Simulation summary

We ran rev-vdW-DF2 on P atom adsorbed on the Al/Sc-terminated (111) surface of Al₃Sc and found that its d_min(P–Al), adsorbate P to surface Al is 2.37 Å and its d_min(P–Sc), adsorbate P to surface Sc is 3.24 Å.